Calculated properties

Calculations on Mo6 Ti1 in R-3m (cell parameters taken from VMo6) with DFT (PBEsol) yield a resistivity ρ at 300 K of 6.0 μΩ-cm.
With DFT (PBEsol), we obtain for Ba2Ga3Si in P6/mmm a density of states within about 0.4 eV of the Fermi energy of 0.515 states/eV per atom, a Hill shear modulus of 37.22 GPa, a Young's modulus (Voigt–Reuss–Hill average) of 88.24 GPa, a maximum phonon frequency at Γ (simulation cell) of 315.9 cm⁻¹, a ΔE_mix vs. P-3m1 BaSi2 and P-3m1 BaGa2 of -37.35 meV per atom and a Poisson's ratio from the Hill-averaged bulk and shear moduli of 0.185.
Calculations on I6 In2 Lu1 Rb1 in R3 with hybrid DFT (HSE06) yield a theoretical bandgap energy of 3.52 eV.
With hybrid DFT (HSE06), we obtain for AgCdIrH6 in F-43m (on the lattice of NaCdIrH6) a frequency of the lowest Γ-point optical mode (negative values denote imaginary frequencies) of -335.9 cm⁻¹.
Calculations on ordered SrZn2Al0.5In0.5Si in C2 with HSE12 yield a theoretical bandgap energy of 0.00 eV.
With PET-OMat-S (machine-learned potential), we obtain for ordered Ti3Mo0.5W1.5Al in I4mm a bulk modulus of 145 GPa.
With HSE06+D3(BJ), we obtain for Ag1 Au1 Br2 Cl2 in P-1 (-4.5% (001) biaxial strain) a theoretical bandgap energy of 1.34 eV.
Calculations on ordered PbS0.2Se0.8 in R3m with DFT (r2SCAN) yield a harmonic mean of the directional hole effective masses of 0.608 m₀.
Calculations on Ir1 Mg1 Ru1 Sn1 in Imm2 with hybrid DFT (HSE06) yield a density of states within about 0.4 eV of the Fermi energy of 0.243 states/eV per atom.
With GW (G₀W₀@HSE06), we obtain for Al2 As6 B1 Ga1 In2 in Cm a theoretical bandgap energy of 1.10 eV.
With PET-MAD-S 1.6 (machine-learned potential), we obtain for GaAlPSb in P2221 a ΔHf of -0.36 eV per atom.
Calculations on Pt5Ni in P4/mmm with hybrid DFT (HSE06) (remark: doubtful) yield a magnetic moment per atom of 0.55 Bohr magnetons per atom.
With hybrid DFT (HSE06), we obtain for Cu1 Ni1 Sn4 in P4/mmm a theoretical bandgap energy of 0.00 eV.
With DFT (LDA), we obtain for Cu1 Ni2 Pt3 in P4/mmm a magnetic moment per atom of 0.26 Bohr magnetons per atom.
With DFT (PBEsol), we obtain for ordered CuGaSe0.5Te1.5 in C2 a bulk modulus of 59 GPa.
Calculations on C1 Mo2 Zn1 in P-6m2 with PET-OMAD-S (machine-learned potential) yield a frequency of the lowest Γ-point optical mode (negative values denote imaginary frequencies) of 112.4 cm⁻¹.
With DFT (LDA), we obtain for Ga1 Ru5 in Cmmm a density of states within about 0.2 eV of the Fermi energy of 1.216 states/eV per atom.
Calculations on Cu1 Rh2 V1 in Fm-3m with DFT (r2SCAN) yield a ΔHf of -0.33 eV per atom.
Calculations on Be1 O1 in P42/mnm (+1.2% (001) biaxial strain) with DFT (r2SCAN) yield an E(ε) − E(0) of 2.462 meV per atom and an avg. in-plane stress (+ = tension) of 5.044 GPa.
Calculations on ZrNb2N in P4/nmm with PET-OMat-S (machine-learned potential) yield a ΔHf of -0.86 eV per atom.
Calculations on Al2 In1 La1 Pt2 in P-3m1 with DFT (PBEsol) yield a theoretical bandgap energy of 0.00 eV.
Calculations on Ni1 Sn1 Zr4 in I422 (cell parameters taken from Zr4NiGe) with DFT (PBEsol) yield a c-axis resistivity–mean free path product of 14.76 10⁻¹⁶ Ω m².
Calculations on B3 Ga1 N2 Sb2 in Imm2 with SOGGA yield a density of states within about 0.2 eV of the Fermi energy of 0.206 states/eV per atom.
With DFT (LDA), we obtain for Al3 Co2 in I4/mmm a density of states within about 0.2 eV of the Fermi energy of 0.665 states/eV per atom, a spin polarization near the Fermi level of -7.83 % and a maximum atom-resolved spin moment of 0.305 μ_B.